DFT results

r²SCAN predicts that Ni2Ru2MoTaSi6 in Cm, #8 has an average distance from Ta to its 10 nearest neighbors of 2.669 Å and an average distance from Mo to its 10 nearest neighbors of 2.649 Å.

r²SCAN predicts that orthorhombic Ta$_{3}$Nb$_{5}$Si$_{6}$ in Amm2, #38 has an average distance from Ta to its 10 nearest neighbors of 2.788 Å.